Computed values

Formula; Symmetry; System; Method; Remark; Result
tetragonal BiSc2InN4; P4/mmm; -; SevenNet-0 (machine-learned potential); without LO-TO splitting; highest Γ-point phonon frequency 377 cm⁻¹
monoclinic GeSi3; P2/m; +1% uniaxial strain parallel to [100]; PBE; -; computed Eg^dir 0.488 eV